First-principles data

formula  space group  system  method  atomic volume [Å³ per atom]
monoclinic PbSnSTe  No. 12  [010] axis strained uniaxially by +1%  PET-MAD-S 1.6 (machine-learned potential)  29.7
Hg3Te2S  P-3m1  -  SevenNet-l3i5 (machine-learned potential)  26.5